| crystal | symmetry | system | functional | remark | result |
|---|---|---|---|---|---|
| gas-phase dissociative ionization e⁻ + AlMe(NEt2) → Al(NEt2)⁺ + CH3 + 2 e⁻ | - | - | PBE0-D3(BJ)//ωB97X-D3(BJ) | not checked against measurements | thermochemical threshold E_th(0 K) 9.21 eV |
| 2D SnS (monolayer, SnS prototype) | - | ε_xx = ε_yy = -2%, non-polar configuration with a and b of the polar phase | DFT (LDA) | not checked against measurements; it has no polar well | total energy minus that of the polar form 0.00 meV per 4-atom cell |
| Al1 Ni1 | Pm-3m | antiphase domain boundary on (110), displacement vector 1/2[1-11], after lateral sliding from the ideal structure, 2% in-plane biaxial compressive strain | PBEsol on r2SCAN geometries | the same calculation in r2SCAN missed its lab check | planar fault energy 526 mJ/m² |
| pseudomorphic Ir on Rh(111) | - | 2 monolayers | r2SCAN+rVV10 | the slab's magnetism may be an artefact | workfunction 5.60 eV; shortest interfacial bond length to substrate Rh 2.68 Å; average Bader charge of the first-layer atoms 0.03 e; top-layer spin magnetic moment per atom (Hirshfeld, absolute value) 0.00 μ_B; surface-layer d-band centre with respect to the Fermi level -2.44 eV |
| reaction Al(N(CH3)2)2(Me-amd)* → Al(N(CH3)2)2* + Me-amd* on Al-terminated θ-CuAl2(001) | - | Me-amd: N,N'-dimethylacetamidinate | optB88-vdW//rev-vdW-DF2 | the same calculation in rev-vdW-DF2 missed its lab check | activation energy from the adsorbed reactant 0.69 eV; transition-state level on the energy profile, with the gas-phase reactant as zero -1.99 eV |
| amorphous Al2O3 with 7.2 OH/nm² | - | reaction [C5H7O2]* + Mo(NtBu)2(NMe2)2 → NMe2* + [C5H7O2]Mo(NtBu)2(NMe2)* (Mo(NtBu)2(NMe2)2 = bis(tert-butylimido)bis(dimethylamido)molybdenum) at a full inhibitor layer of acetylacetone (enol) (bound by Hacac + OH* → C5H7O2* + H2O; 3.6 per nm²), less one molecule per cell,, 1.11 nm² supercell | r2SCAN+rVV10 | not checked against measurements; a lower path may exist; one patch of a glass that a learned potential made; the slab has a lower form | transition-state level, with the zero of energy at the separated reactants 1.64 eV |
| wurtzite AlN with Lu on 33.3% of the cation sites | - | stress-free, one quasi-random Al32Lu16N48 cell | r2SCAN+rVV10 | - | crystal density 6.181 g/cm3; effective frequency of polar phonons polarized perpendicular to c 582 cm^-1; effective polar phonon frequency parallel to c 484 cm^-1 |
| entrance complex for the WF5 + SiH3F abstraction channel of the gas-phase WF6 + SiH3 reaction | - | multiplicity = 2 | r2SCAN-D4//ωB97X-D3(BJ) | not checked against measurements; strong spin-orbit coupling is left out | H_rel (298 K, separated reactants as zero) -0.6 kJ/mol |
| Si dangling bond (backed by three N) with added S near the interface of SiO2 on Si3N4 | - | at a depth of 2.0 Å in amorphous Si3N4 from interface 1 | TASK | one site in one model; the glass itself may hold the carrier; a lower structure may be missing; the passivant also bonds to other atoms; the same calculation in HSE06 missed its lab check | +1/0 CTL referenced to the VBM of amorphous Si3N4 0.15 eV |
| aqueous scission of the silicon–oxygen bond in Si(OSiH3)3-OH (a molecular model for SiO2) by HF in the presence of H3O⁺ | - | associative route in 1 M pre-associated etchant with 3 extra explicit solvent waters | ωB97M-V/SMD//B3LYP-D4 | this method missed its lab check | gas-phase electronic contribution to the activation free energy at 25 °C -24.0 kJ/mol; continuum solvation correction ΔΔG_solv to the free-energy barrier at 25 °C 18.3 kJ/mol; ZPE correction to the activation free energy at 25 °C 13.7 kJ/mol; ΔH‡_thermal (25 °C, excl. ZPE) -4.8 kJ/mol; entropy term (-TΔS) of the free energy barrier at 25 °C 68.7 kJ/mol |
| AlB2-type ZrB2 | P6/mmm | r2SCAN structure | LAK | - | specific Sharvin conductance, (0001) plane 0.314 ×10¹⁵ S/m²; specific Sharvin conductance, (10-10) plane 0.336 ×10¹⁵ S/m²; specific Sharvin conductance, (11-20) plane 0.338 ×10¹⁵ S/m²; specific Sharvin conductance, (10-11) plane 0.336 ×10¹⁵ S/m² |
| TiN(100) (clean surface) | - | reaction RuCp2 → C10H9Ru* + H* (by C-H scission, on the surface's metal atoms; RuCp2 = bis(cyclopentadienyl)ruthenium) at a full inhibitor layer of aniline (bound by aniline → C6H6N* + ½ H2; 4.5 per nm²), less one molecule per cell,, 1.78 nm² supercell | r2SCAN+rVV10 | not checked against measurements; an unconfirmed saddle | transition-state level, with the zero of energy at the separated reactants -0.09 eV; barrier height measured from the adsorbed state 1.27 eV; ΔE_TS, inhibited minus uninhibited surface, each at its best site -0.83 eV |
| amorphous indium gallium zinc oxide with an atomic ratio of In:Ga:Zn = 3:1:1 | - | In atom (neighbours O at 2.02, 2.07, 2.10 and 2.10 Å; nearest metal Ga at 3.13 Å; 2.7 Å from the defect) at an O vacancy (charge +2; the missing O was bonded to 3 In; nearest metals In at 2.6 Å, In at 2.6 Å, In at 2.7 Å, In at 3.1 Å and In at 3.5 Å) | LAK ΔSCF on r2SCAN geometries | not checked against measurements; a learned potential made the glass; without the cell's charged background, about 0.2 eV higher per unit of positive charge | ΔE_B(In 3d) with respect to the pristine-film In average 0.72 eV |
| the gas-phase dissociation IrI(CO) → IrI + CO | - | - | PBE0-D3(BJ)//ωB97X-D3(BJ) | not checked against measurements; a ground state's spin is unsure | bond dissociation energy (BDE) at 0 K 2.66 eV |
| aqueous cleavage of the B-O bond of [B(OH)F2-OSiH3]⁻ (a cluster model of borosilicate glass) by HF | - | dissociative mechanism, 3 additional explicit waters, etchant concentration 1 mol/L | ωB97M-V/C-PCM//B3LYP-D4 | this method missed its lab check; rough, as its top isn't a saddle | overall free-energy barrier ΔG‡ (25 °C, largest climb from the reactants or any earlier minimum) 73.7 kJ/mol; log10 of the per-bond transition state theory rate in s⁻¹ at 25 °C in 1 M etchant -0.1 |
| SiH2 adsorption on Si-terminated MnP-type RhSi(011), axes ordered b < a < c | - | - | rev-vdW-DF2 | - | q_ads (Bader) 0.47 e; ΔΦ upon adsorption (1 adsorbate per 1.58 nm²) -0.04 eV; highest harmonic vibrational frequency of the adsorbate 2101 cm^-1 |
| an adlayer of C2H4 on Ir(111) | - | 1.03 nm² cell | RPBE//rev-vdW-DF2 | - | E_ads per adsorbate at 1.0 nm⁻² (average, negative = bound) -0.61 eV; E_ads per adsorbate at 1.9 nm⁻² (average, negative = bound) -0.56 eV; E_ads per adsorbate at 2.9 nm⁻² (average, negative = bound) -0.53 eV; E_ads per adsorbate at 3.9 nm⁻² (average, negative = bound) -0.50 eV; E_ads per adsorbate at 4.8 nm⁻² (average, negative = bound) -0.31 eV; E_ads per adsorbate at 5.8 nm⁻² (average, negative = bound) -0.16 eV |
| a free-standing (100) film of 6 cation layers cut from antipolar orthorhombic (Pbca) ZrO2 | - | indexed on a 10.1 × 5.3 × 5.1 Å cell, with 1 NH3 taken up on each face per 27 Å² cell | LDA on r2SCAN+rVV10 geometries | not checked against measurements; sensitive to the arrangement of H | absolute vacuum-level difference between the two surfaces 0.01 eV |
| gas-phase dissociative ionization e⁻ + SiEtF → SiEt + F⁺ + 2 e⁻ | - | - | CCSD(T)//ωB97X-D3(BJ) | not checked against measurements | thermochemical threshold E_th(0 K) 23.63 eV |
| the gas-phase dissociative electron attachment e⁻ + InCl2(OH2) → InCl(OH2)⁻ (as loosely held pieces) + Cl | - | - | r2SCAN-D4//ωB97X-D3(BJ) | not checked against measurements | thermochemical threshold E_th(0 K) 1.71 eV |
| bare NiSi(010), in the setting Pnma, whose b is the shortest axis | - | surface Ni atom (bonded to 4 Si, and to C and Ga of the adsorbate; 0.5 Å above the adsorbate-free surface's top heavy atom) beside intact adsorbed GaMe3, coverage 0.89 per nm² | r2SCAN on r2SCAN+rVV10 geometries | the thin slab distorts; the surface is metastable, as it has a lower form; at best metastable, as a reacted form is lower | ground-state partial charge on Ni from Bader analysis -0.28 e; Bader charge of Ni with the core hole (hole charge included) 0.05 e |
| amorphous HfO2 with 6.7 OH/nm² | - | inhibitor layer of HCOOH (bound by HCOOH + OH* → CHO2* + H2O), 1.19 nm² supercell | r2SCAN+rVV10 | this method missed its lab check on layers' densities and losses; one patch of a glass that a learned potential made | incremental reaction energy per molecule from 5 to 5.9 molecules per nm² -0.06 eV; incremental reaction energy per molecule from 5.9 to 6.7 molecules per nm² 0.20 eV |
| As1 Ga1 | - | silicon at the gallium position paired with an arsenic vacancy defect, charge 0, atom: Ga with 3 As at 2.51 to 2.66 Å and 1 Ga at 2.77 Å, 2.0 Å from the defect | PBEsol ΔSCF on r2SCAN geometries | such values missed their lab check, which had only other elements; one k-point can split like atoms by about 0.3 eV | Ga 2p core-electron binding energy shift (ΔCEBE) relative to the pristine lattice -0.23 eV |
| NH3 adsorbed on Ru(10-15) | - | - | detailed balance with unit sticking on r2SCAN+rVV10//rev-vdW-DF2 | the same calculation in rev-vdW-DF2 missed its lab check on binding energies | log10(k_d/s⁻¹) for desorption at 200 °C 0.3; log10(k_d/s⁻¹) for desorption at 300 °C 2.8; log10(k_d/s⁻¹) for desorption at 400 °C 4.6 |
| amorphous indium gallium zinc oxide with an atomic ratio of In:Ga:Zn = 1:2:1 | - | O atom (bonded to 1 Ga and 2 Zn at 1.87 to 1.94 Å), quenched sample no. 4, free of defects | DFT-r2SCAN | such values missed their lab check; a learned potential made the glass | C_Q(¹⁷O) 3.26 MHz; asymmetry parameter of the nuclear quadrupole interaction 0.54 |
| gas-phase dissociative ionization e⁻ + SiMe2(OSiMe3)2 → (CH3)3SiOSi(CH3)2OSi(CH2)(CH3)2 + H⁺ + 2 e⁻ | - | parent molecule: octamethyltrisiloxane | ωB97M-V//ωB97X-D3(BJ) | not checked against measurements | thermochemical threshold E_th(0 K) 17.76 eV |
| amorphous In-Ga oxide (In:Ga = 1:2) | - | O atom (bonded to 1 In and 2 Ga; to 2 In and 2 Ga without the defect; 3.92 Å from the defect) at an O vacancy (charge +2; the missing O was bonded to 1 In and 2 Ga; nearest metals Ga at 1.7 Å, Ga at 1.9 Å, In at 2.2 Å, In at 3.2 Å and Ga at 3.5 Å) | DFT-r2SCAN | such values missed their lab check; a learned potential made the glass | C_Q(¹⁷O) 4.65 MHz; asymmetry parameter of the nuclear quadrupole interaction 0.67 |
| wurtzite Al0.67Sc0.33N co-doped with Mg on 8.33% of cation sites and O on 8.33% of anion sites | - | relaxed lattice parameters and positions (zero stress), one Al28Sc16Mg4N44O4 SQS, no configurational averaging | DFT-PBEsol | the same calculation in r2SCAN+rVV10 missed its lab check | electromechanical coupling coefficient k_t² 31.1 % |
| addition WO2Cl2(g) + NH3(g) → WO(NH2)(OH)Cl2(g) | - | - | ωB97X-D3(BJ) | - | entropy of the singlet transition state relative to the separated reactants at 298 K and 1 bar -149.9 J/(mol K); change in zero-point energy on going from the free reactants to the singlet transition state -1.9 kJ/mol |
| low-density amorphous structure of InGaZnO4 at 4.75 grams per cubic centimetre | - | O atom (bonded to 1 In, 1 Ga and 1 Zn at 1.79 to 2.21 Å), quenched sample no. 6, free of defects | LAK on r2SCAN geometries | such values missed their lab check; a learned potential made the glass | C_Q(¹⁷O) 4.38 MHz |
| monoclinic HfO2(001) on amorphous SiO2 | - | O atom (bonded to 1 Si at 1.67 Å and 2 Hf at 2.12 to 2.32 Å; 3.0 Å from the defect's centre; 0.5 Å into the monoclinic HfO2 from the interface) at an O vacancy (charge 0; 1.8 Å into the monoclinic HfO2 from the interface) in a stack | PBEsol ΔSCF on HSE06 geometries | atoms' shifts narrowly missed their lab check; one small model of the interface | O 1s binding energy shift with respect to the average peak position within the monoclinic HfO2 without the defect 0.89 eV; initial-state binding-energy shift ΔE_init of O 1s w.r.t. the interior average of pristine monoclinic-phase HfO2 0.39 eV; total minus initial-state O 1s binding-energy shift, both referenced to the average inside monoclinic HfO2 without the defect 0.50 eV |
| bare Co(0001) surface | - | F atom (bonded to Mo, and to Co of the surface; one of 3 alike) of intact adsorbed MoF6, at a coverage of 1.19/nm² | r2SCAN ΔSCF on r2SCAN+rVV10 geometries | its lab check passed, but had no case like this; at best metastable, as a reacted form is lower | F 1s core-level binding energy relative to E_F (calibrated against one experimental peak) 683.96 eV |